Simulation summary

[r²SCAN+rVV10 and r²SCAN] LaAgSnTe3 (space group P21/m, #11): wavenumber ν̃ of the most intense IR line = 107 cm^-1, intensity of the strongest infrared line = 469 km/mol, total integrated IR intensity = 1665 km/mol, ωLO,max = 151 cm^-1
[r²SCAN+U and HSE06] In2CrF6 (space group P-1, #2): wavenumber ν̃ of the most intense IR line = 372 cm^-1, intensity of the strongest infrared line = 625 km/mol, total integrated IR intensity = 2625 km/mol, ωLO,max = 584 cm^-1
[r²SCAN+rVV10 and r²SCAN] SiSeS (space group Ima2, #46): wavenumber ν̃ of the most intense IR line = 447 cm^-1, intensity of the strongest infrared line = 668 km/mol, total integrated IR intensity = 1045 km/mol, ωLO,max = 589 cm^-1
[r²SCAN] LaNbO3(TeO3) (space group P-1, #2): wavenumber ν̃ of the most intense IR line = 479 cm^-1, intensity of the strongest infrared line = 1497 km/mol, total integrated IR intensity = 10140 km/mol, ωLO,max = 946 cm^-1